MnFePt3Ni3 (P-4m2), Cr_{Mn} center, 1 in every 4 substituted / DFT-r2SCAN / substitution energy: 0.8 eV
YPdGa2 (Cmcm), Pd_{Y}⁰ center, 32 atoms/cell / HISS / density of states within about 0.4 eV of the Fermi level: 0.342 states/eV per atom